DFT results

Formula  Symmetry  Functional  La spin moment [Bohr magnetons]
La5Si3  I4/mcm  PBE  0.00